Within HSE06, the (001) facet of baryte (barium sulfate) (7.1 Å thin film) is found to have an electron affinity of 1.08 eV. Within PBEsol, TlCrVI6 (11-20) in P312, #149 (7.1 Å thin film) is found to have a net moment of 0.67 μB per atom. Within DD-r2SCANH, neutral interstitial argon (Ar_i) in LiRhSe2 in P-3m1, #164 (supercell size: 36 atoms) is found to have a calculated widest gap near the Fermi level of 0.897 eV and a calculated gap between filled and empty levels of 0.897 eV. Within HSE06, Ti2TaNb3 (010) in P-1, #2 (5.3 Å thin film) is found to have a work function of 3.65 eV. Within r²SCAN, LaCoBN (100) in P4/nmm, #129 (16.6 Å thin film) is found to have a density of states within about 0.2 eV of the Fermi level of 0.230 states/eV per atom. Within r²SCAN, Sn4Bi2P in R-3m, #166 is found to have a density of states within about 0.4 eV of the Fermi level of 0.386 states/eV per atom. A neutral germanium-on-nickel antisite (Ge_Ni) in Ti2PtNiGe2 in P-4m2, #115 (supercell size: 24 atoms) was studied in r²SCAN, where its mean outward shift of the defect site's first shell of neighbours equals 0.120 Å and its largest shift of a host atom equals 0.127 Å. A substitutional germanium impurity at the aluminum site (Ge_Al) (next to 8 Al and 4 Mo) in TaTiMo2Al12 in Fmmm, #69 (1 in every 24 substituted) was studied in r²SCAN, where its substitution energy equals 1.25 eV.